1. tetragonal BTO, calcium at the barium position: DFT-r2SCAN (remark: the perfect host is probably unstable at 0 K) distance from the Ca atom to its nearest neighbour, O (charge +2) 2.36 Å, displacement of the Ca atom from the lattice site (charge +2) 0.39 Å, distance from the Ca atom to its nearest neighbour, O (charge 0) 2.45 Å, displacement of the Ca atom from the lattice site (charge 0) 0.39 Å
2. Si(100)-(2×1), with one OH and one H on each dimer, and every OH on the same side of the row, band of the bend of OH bonded to Si (mixed with the Si-O stretch of OH bonded to Si; motion of the slab's own bonds; one mode per cell) at the reacting site after the step O-H* + HfCl4 → O-HfCl3* + HCl, 1.2 nm² cell: rev-vdW-DF2 (remark: the product may have lower forms) harmonic wavenumber 865 cm-1